Simulation summary

Calculations on the neutral indium vacancy (V_{In}) (next to 1 As and 3 Sb) in trigonal In₂AsSb (P3m1) (36 atoms per supercell, pure elements as reference) with GGA-PBE yield a defect formation enthalpy ΔHf of 2.0 eV.
With DFT-LDA, we obtain for the neutral lanthanum vacancy (V_{La}) in rhombohedral FeLaO₃ (R3̄c) (30 atoms per supercell, pure elements as reference) (remark: doubtful: it includes the strain energy of another functional's geometry) a defect formation enthalpy ΔHf of 9.7 eV.
With SevenNet-l3i5+D3(BJ) (machine-learned potential), we obtain for neutral magnesium on the tin site (Mg_{Sn}) (site 1 of 2) in monoclinic Sn₂MgO₃ (P2₁/m) (24 atoms per supercell, pure elements as reference) a defect formation enthalpy ΔHf of -1.8 eV.
Calculations on the neutral scandium vacancy (V_{Sc}) in rhombohedral AlScO₃ (R3̄) (40 atoms per supercell, pure elements as reference) with WC (remark: doubtful: it includes the strain energy of another functional's geometry) yield a defect formation enthalpy ΔHf of 12.8 eV.
Calculations on neutral interstitial hydrogen (Hᵢ) in monoclinic Si₃CO₈ (C2) (24 atoms per supercell, pure elements as reference) with GGA-PBE (remark: doubtful: it includes the strain energy of another functional's geometry) yield a defect formation enthalpy ΔHf of 1.4 eV.
Calculations on the neutral platinum vacancy (V_{Pt}) in cubic PtMg₂Li (Fm3̄m) (32 atoms per supercell, pure elements as reference) with r2SCAN+rVV10 (remark: doubtful: it includes the strain energy of another functional's geometry) yield a defect formation enthalpy ΔHf of 3.0 eV.
Calculations on the neutral phosphorus vacancy (V_{P}) (site 2 of 5) in monoclinic Al₄GaP₅ (Cm) (30 atoms per supercell, pure elements as reference) with GGA-PBE (remark: doubtful) yield a defect formation enthalpy ΔHf of 3.6 eV.
Calculations on a neutral Li vacancy (site 3 of 6) in Li11Mg (P-6m2) (48-atom cell, Li-rich) with GGA-PBE (remark: doubtful: it includes the strain energy of another functional's geometry) yield a defect formation enthalpy ΔHf of 0.6 eV.
With r2SCAN+rVV10, we obtain for neutral germanium on the silicon site (Ge_{Si}) (next to 2 Ge and 8 Mo) in monoclinic Mo₈V₂Ge₃Si₃ (C2) (32 atoms per supercell, pure elements as reference) (remark: doubtful: it includes the strain energy of another functional's geometry) a defect formation enthalpy ΔHf of 0.8 eV.
With PET-MAD-S 1.6 (machine-learned potential), we obtain for neutral niobium on the titanium site (Nb_{Ti}) (site 4 of 4) in trigonal AlNbTi₂C₂ (P3m1) (48 atoms per supercell, pure elements as reference) a defect formation enthalpy ΔHf of 0.6 eV.
With TPSS, we obtain for the neutral platinum vacancy (V_{Pt}) (site 3 of 3) in orthorhombic PdPt₃Si₂ (C222) (24 atoms per supercell, pure elements as reference) (remark: doubtful: it includes the strain energy of another functional's geometry) a defect formation enthalpy ΔHf of 2.2 eV.
Calculations on neutral tin on the selenium site (Sn_{Se}) (site 1 of 2) in monoclinic Sn₂Pb₃S₃Se₂ (Cm) (30 atoms per supercell, pure elements as reference) with GGA-PBEsol yield a defect formation enthalpy ΔHf of 2.3 eV.